First-principles data

- InGa$_{3}$TeSe$_{3}$ (P1), neutral vacancy on the Ga sublattice (site 5 of 6), 32-atom cell, from the pure elements: r2SCAN+D3(BJ) (remark: doubtful) formation energy 2.5 eV
- Ti$_{5}$Ta$_{2}$Pd (Fmm2): r2SCAN+D3(BJ) density of states within about 0.4 eV of the Fermi level 1.240 states/eV per atom
- MnAs$_{2}$F$_{12}$ (P$\bar{1}$): HSEsol magnetic moment 0.3 μB/atom
- Ni$_{2}$PtI$_{9}$ (P3): GGA-PBEsol (remark: doubtful: the cell and its end members may not have kept one structure) energy of mixing from PtI3 and NiI3 in the P321 structure -11.02 meV/atom
- RbAgC$_{2}$ (P4/mmm): r2SCAN+rVV10 volume 26 Å³/atom
- HfPdNiAl (P$\bar{3}$m1): GGA-PBEsol (remark: without LO-TO splitting) highest zone-center phonon 349 cm-1
- L10 VPt(110) surface, 13.2 Å film: MACE-MPA-0 (machine-learned potential) surface energy 2.5 J/m2
- Ta2W2S7Te (P3m1), Al substituting for W (next to 3 S and 3 Te), 1 in 8: SOGGA11 (remark: doubtful: the cells may differ in a second way, such as a distortion that only some of them made, so their differences needn't come from the stated change) density of states within about 0.4 eV of the Fermi level 0.414 states/eV per atom
- LaScC(010) surface (Pmmn), 13.7 Å film: GGA-PBEsol density of states within about 0.2 eV of the Fermi level 1.016 states/eV per atom
- Ca2AgGaSe4 (I-42m): PET-OMat-S (machine-learned potential) shear modulus (Hill average) 6.77 GPa, Young's modulus (Hill average) 19.18 GPa, elastic constant C11 44.86 GPa, elastic constant C12 35.38 GPa, elastic constant C13 33.88 GPa, elastic constant C33 48.46 GPa
- BaScAuS3 (Cmcm), Ag substituting for Au, 1 in 6: r²SCAN calculated widest gap near the Fermi level 1.654 eV, calculated gap between filled and empty levels 1.654 eV
- Ta4CuTe4Se4 (I-4m2), neutral Te vacancy, 26-atom cell: r2SCAN+D3(BJ)-ATM+SOC (remark: doubtful: the average over energy may be far from the value at the Fermi level itself, and can even change the other way) density of states within about 0.4 eV of the Fermi level 0.422 states/eV per atom